r²SCAN ΔSCF run on amorphous In-Ga-Zn-O (In:Ga:Zn = 4:1:1), O atom (neighbours In at 2.08 Å (which has 5 O), In at 2.10 Å (5 O), In at 2.13 Å (6 O); 2.52 Å from the defect) at an O vacancy holding one H (charge +1; as H on metal; the missing O was bonded to 3 In and 1 Zn; nearest metals In at 2.0 Å, In at 2.2 Å, Zn at 2.3 Å, In at 2.4 Å and Zn at 3.2 Å) (remark: not checked against measurements; a learned potential made the glass; without the cell's charged background, about 0.2 eV higher per unit of positive charge) finished: core-electron binding energy shift ΔCEBE of O 1s from the O mean in the defect-free film = 0.35 eV